{"compound": "ordered AlAs0.5Sb0.5", "space_group": "R3m, no. 160", "system": "Mg_Al (next to 3 As and 1 Sb), substituted fraction x = 1/14", "method": "DFT-PBE", "remark": "doubtful", "substitution energy E_sub [eV]": -0.09}
{"compound": "Zr2N2S", "space_group": "C2/m, no. 12", "system": "Cl_S, doped at 1 in 7, biaxially strained by +2.4% in the (11-20) plane", "method": "PET-MAD-S 1.6 (machine-learned potential)", "substitution energy E_sub [eV]": -0.29}